Calculated properties

Task: estimate the r2SCAN meta-GGA result for tetragonal Ca2RuCu3Ge4 (P-4m2).
Answer: plasma frequency 4.67 eV, rms Fermi velocity 5.42 ×10⁵ m/s, resistivity times mean free path 13.7 ×10⁻¹⁶ Ω m², lowest plasma frequency 2.44 eV, highest plasma frequency 5.45 eV and resistivity times mean free path along best axis 10.1 ×10⁻¹⁶ Ω m²